Computed values

We ran r²SCAN on Pb substituting for In (site 3 of 3) in InAlN2 in P3m1 (1 in 9) and found that its energy of substitution is 2.6 eV. We ran GGA-PBEsol on a (010)-oriented orthorhombic AuCuSn$_{2}$ surface in #44 (5.3 Å thick film) and found that its calculated energy gap is 0.0 eV. When trigonal TaV$_{3}$Zr$_{4}$C$_{4}$N$_{4}$ in #156 is calculated with GGA-PBE, the magnetization M is 0.1 μB per atom. We ran GGA-PBE on a (11$\bar{2}$0)-oriented rhombohedral GaAl$_{3}$Sb$_{4}$ surface in #160 (6.6 Å thick film) and found that its ionization energy is 4.8 eV. We ran GGA-PBE on monoclinic Al$_{3}$In$_{5}$N$_{8}$ in #8 and found that its ΔE$_{mix}$ vs. P63mc InN and P63mc AlN is 48.85 meV atom⁻¹. When a (110)-oriented B2 CoTi surface in #221 (16.9 Å thick film) is calculated with r²SCAN (remark: doubtful), the electron work function is 4.2 eV. When a (110)-oriented beta-SiC surface (H-capped slab of thickness 9.2 Å) is calculated with PBE0@PBE, the conduction band minimum below the vacuum level is 2.4 eV. When monoclinic TaHfSe$_{4}$ in #10 is calculated with PBE+D3(BJ), the near-Fermi-level density of states (DOS, window half-width ≈ 0.2 eV) is 0.351 states/eV per atom. When monoclinic Ge$_{3}$SeS$_{5}$ in #5 is calculated with GGA-PBE, the crystallographic density D$_{x}$ is 2.750 g cm⁻³, the ⟨d$_{NN}$⟩ is 2.265 Å, the a is 11.40 Å, the unit cell dimension b is 8.454 Å, the lattice constant c is 12.78 Å and the cell angle beta (conventional cell) is 116.4 degrees. We ran revPBE+D3(BJ) on orthorhombic AlGaH$_{6}$ in #74 and found that its volume per atom is 12 Å^3/atom. When trigonal Ga$_{5}$Al$_{3}$N$_{3}$Sb$_{3}$As$_{2}$ in #156 is calculated with PBE+D2 (remark: doubtful: it includes the strain energy of another functional's geometry), the ΔE$_{mix}$ vs. P3m1 Ga$_{5}$Al$_{3}$N$_{3}$As$_{5}$ and P3m1 Ga$_{5}$Al$_{3}$N$_{3}$Sb$_{5}$ is 8.236 meV atom⁻¹. We ran GGA-PBEsol on tetragonal HfZrGeSiO$_{8}$ in #82 (remark: doubtful) and found that its directional harmonic mean hole mass ⟨1/m$_{h}$*⟩⁻¹ is 1.450 mₑ. When Al substituting for Ge in a sheet of GeTiO3 (1 in 6) is calculated with SCAN, the cell spin magnetic moment is 1 Bohr magnetons and the maximum local spin moment is 0.156 Bohr magnetons. When a (11$\bar{2}$0)-oriented trigonal InGaAlP$_{3}$ surface in #156 (4.0 Å thick film) is calculated with RPBE+D3 (remark: doubtful: it includes the strain energy of another functional's geometry), the E$_{surf}$ is 0.7 J m-2. When monoclinic WCrSi$_{4}$ in #12 is calculated with GGA-PBEsol, the near-Fermi-level density of states (DOS, window half-width ≈ 0.4 eV) is 0.176 states/eV per atom. We ran revPBE on the (100) surface of LaMnSi in P4/nmm (10.0 Å film) and found that its magnetization M is 0.6 μB per atom.